Calculated properties

With r2SCAN with a full core hole, we obtain for an O atom (neighbours Zn at 1.97 Å (which has 4 O), Zn at 2.04 Å (3 O), Zn at 2.07 Å (4 O), In at 2.13 Å (5 O); 2.78 Å from the defect) at an O vacancy (charge 0; the missing O was bonded to 1 Ga and 2 Zn; nearest metals Zn at 1.6 Å, Ga at 1.7 Å, Zn at 1.8 Å, Zn at 2.7 Å and Zn at 3.3 Å) in InGaZnO<sub>4</sub> in the amorphous state (broadening = 1 eV, energy calibrated to expt. ZnO peak) (remark: such values missed their lab check; a learned potential made the glass) an O K-edge NEXAFS peak position (5th of 5) of 545.8 eV.